Calculated properties

* Cr2OSI2 (Pmm2, orthorhombic): r²SCAN+rVV10 lattice constant a 3.558 Å, lattice constant b 4.418 Å, lattice constant c 8.857 Å, density 4.841 g/cm³, mean distance to the nearest neighbour 2.367 Å, shortest distance from Cr to its first shell of neighbours 2.158 Å
* Pb5CdTe6 (C2/m, monoclinic): DFT (PBE) energy of formation -0.38 eV/atom
* HfZrSe4 (C2/m), -3% uniaxial strain along [100]: PET-OMat-S+D3(BJ) (machine-learned potential) volume 23.9 Å³/atom
* YAl3N4 (Cm, monoclinic): B3LYP calculated smallest direct gap 4.840 eV
* AuCdIn8 (C222, orthorhombic): SevenNet-l3i5 (machine-learned potential) (remark: without LO-TO splitting) top optical phonon 127 cm-1
* Ba2Zn3As2O2 (I4/mmm, tetragonal), -1.5% biaxial strain in the (100) plane: PET-MAD-S 1.6 (machine-learned potential) volume 18.8 Å³/atom
* RhCo2 (C2/m, monoclinic), -1% uniaxial strain along [010]: DFT (PBEsol) volume 11.5 Å³/atom
* Na3LiS4 (P-3m1), +2.4% biaxial strain in the (0001) plane: DFT (PBEsol) (remark: doubtful) mean electron mass 0.92 m_e
* BiSbSe2Te (R3m, rhombohedral), -1.2% biaxial strain in the (0001) plane: PET-OMAD-S+D3(BJ) (machine-learned potential) lowest optical phonon at the zone centre (negative if imaginary) 51.69 cm⁻¹
* Sn4S2SeTe (Pm): rev-vdW-DF2 energy of formation -0.46 eV/atom
* CdZrN2 (R-3m, rhombohedral): WC volume 12.8 Å³/atom
* Sc5AlN6 (P2/m, monoclinic): rVV10 calculated smallest direct gap 0.146 eV
* BN (P63/mmc, hexagonal), +3.6% biaxial strain in the (0001) plane: non-SCC DFTB+LJ (tight binding) (remark: doubtful) hole mass (harmonic mean over directions) 1.125 m_e
* KLaHf2O6 (Fm-3m, cubic): DFT (PBE) energy of formation -3.22 eV/atom
* YIn2GaO6 (R3, rhombohedral), on the lattice of BiIn2GaO6: DFT (PBE) calculated smallest direct gap 1.994 eV
* CoAu2InSn (P3m1, trigonal): DFT (PBE) energy of formation 0.11 eV/atom